Computed values

Calculations on the gas-phase reaction TiBr4 + NH3 → TiBr3(NH2) + HBr with ωB97M-V//PBE0-D3(BJ) (remark: not checked against measurements) yield a free energy change ΔG for the reaction at 700 K, 1 bar of 33 kJ/mol.